With HSE06@PBE, we obtain for a free-standing 2D crystal of Sn$_{2}$SO a calculated smallest direct gap of 2.135 eV. With SevenNet-l3i5 (machine-learned potential), we obtain for Ba2TiHfO6 in Fm-3m a ΔE$_{f}$ of -3.23 eV per atom. With PBEsol, we obtain for PtNiGeSi in P2$_{1}$ a density of states within about 0.2 eV of the Fermi energy of 0.411 states/eV per atom. Calculations on TiMo in Cmmm with PBE yield a length of lattice vector a of 3.174 Å, a b-axis lattice constant of 4.667 Å, a c of 4.304 Å, a mass per unit volume of 7.489 g/cm^3, a mean nearest-neighbour distance of 2.674 Å and a minimum distance from Mo to any other atom of 2.674 Å.